DD-PBE0 on HSE06 geometries gives the (V_{O}–V_{Ti}) defect complex in anatase (TiO2) (charge -1, spin 1/2, about Cs symmetry, nucleus: O with 3 Ti at 1.94 to 1.98 Å, 2.65 Å from the atom with the most spin, mean of 2 alike) (remark: this charge is never the stable one) an isotropic ¹⁷O HFCC of -10.2 MHz, an axial component of the ¹⁷O hyperfine tensor, (A∥ − A_iso)/2 of -7.89 MHz, an eQV_zz/h at the ¹⁷O nucleus of -1.14 MHz and a Voronoi spin population of the atom of 0.046 electrons.
DD-PBE0 on HSE06 geometries gives the (Mg_{Hf}–V_{O}) defect complex in monoclinic HfO2 (charge -1, spin 1/2, on the O site with 3 Hf at a mean 2.08 Å, about C1 symmetry, nucleus: O with 2 Hf at 1.99 to 2.01 Å and 1 Mg at 2.11 Å, 3.63 Å from the atom with the most spin) an isotropic ¹⁷O HFCC of -12.6 MHz, an axial component of the ¹⁷O hyperfine tensor, (A∥ − A_iso)/2 of -2.15 MHz, an eQV_zz/h at the ¹⁷O nucleus of 1.03 MHz and a Voronoi spin population of the atom of 0.032 electrons.
PBEsol on HSE06 geometries predicts that the (V_{Sn}–H_{i}) defect complex in rutile SnO2 (charge -2, spin 1/2, about C1 symmetry, nucleus: O with 2 Sn at 2.07 to 2.10 Å, with the most spin) has an isotropic ¹⁷O HFCC of -20.9 MHz, an axial component of the ¹⁷O hyperfine tensor, (A∥ − A_iso)/2 of -92.2 MHz, an eQV_zz/h at the ¹⁷O nucleus of -7.91 MHz and a Voronoi spin population of the atom of 0.642 electrons.
PBEsol on HSE06 geometries predicts that a vacancy of Al in alpha-Al2O3 (R-3c) (charge +1, spin 1, about C1 symmetry, nucleus: O with 1 O at 1.48 Å and 2 Al at 1.99 to 2.10 Å, 2.7 Å from the atom with the most spin) (remark: the state is in doubt) has an isotropic ¹⁷O HFCC of -5.58 MHz, an axial component of the ¹⁷O hyperfine tensor, (A∥ − A_iso)/2 of -8.12 MHz, an eQV_zz/h at the ¹⁷O nucleus of -19.3 MHz and a Voronoi spin population of the atom of 0.097 electrons.
hybrid DFT (HSE06) predicts that As on Zr's site in monoclinic ZrO2 (P21/c) (charge -2, spin 1/2, about C1 symmetry, nucleus: O with 2 Zr at 1.97 to 1.98 Å, 2.61 Å from the atom with the most spin) (remark: this charge is never the stable one) has an isotropic ¹⁷O HFCC of -32.0 MHz, an axial component of the ¹⁷O hyperfine tensor, (A∥ − A_iso)/2 of -4.41 MHz, an eQV_zz/h at the ¹⁷O nucleus of 0.89 MHz, an electric field gradient asymmetry parameter of 0.58, a Voronoi spin population of the atom of 0.039 electrons and a net s-electron spin within the atom's projector augmented-wave sphere of 0.004 electrons.
hybrid DFT (HSE06) predicts that the (Hf_{Si}–O_{i}) defect complex in quartz (SiO2) (P3221, trigonal) (charge -1, spin 1/2, about C1 symmetry, nucleus: O with 1 Si at 1.79 Å, 1 Hf at 2.04 Å and 1 O at 2.05 Å, part of the defect and with the most spin) has an isotropic ¹⁷O HFCC of -29.2 MHz, an axial component of the ¹⁷O hyperfine tensor, (A∥ − A_iso)/2 of -95.3 MHz, an eQV_zz/h at the ¹⁷O nucleus of -8.43 MHz, an electric field gradient asymmetry parameter of 0.49, a Voronoi spin population of the atom of 0.574 electrons and a net s-electron spin within the atom's projector augmented-wave sphere of 0.008 electrons.
hybrid DFT (HSE06) gives the (Cu_{Zn}–V_{Zn}) defect complex in wurtzite ZnO (charge 0, spin 3/2, about C1 symmetry, nucleus: O with 1 Cu at 1.90 Å and 3 Zn at 2.01 to 2.02 Å, 1.9 Å from the atom with the most spin, mean of 2 alike) (remark: sensitive to the k-mesh) an isotropic ¹⁷O HFCC of -17.0 MHz, an axial component of the ¹⁷O hyperfine tensor, (A∥ − A_iso)/2 of -11.3 MHz, an eQV_zz/h at the ¹⁷O nucleus of -4.04 MHz, an electric field gradient asymmetry parameter of 0.10, a Voronoi spin population of the atom of 0.212 electrons and a net s-electron spin within the atom's projector augmented-wave sphere of 0.008 electrons.
DD-PBE0 on HSE06 geometries predicts that the (N_{O}–V_{O}) defect complex in HfSiO4 (I41/amd, tetragonal) (charge +2, spin 1/2, about Cs symmetry, nucleus: O with 1 Si at 1.63 Å and 2 Hf at 2.13 to 2.28 Å, 2.9 Å from the atom with the most spin, mean of 2 alike) has an isotropic ¹⁷O HFCC of -1.61 MHz, an axial component of the ¹⁷O hyperfine tensor, (A∥ − A_iso)/2 of -2.04 MHz, an eQV_zz/h at the ¹⁷O nucleus of -3.15 MHz and a Voronoi spin population of the atom of 0.010 electrons.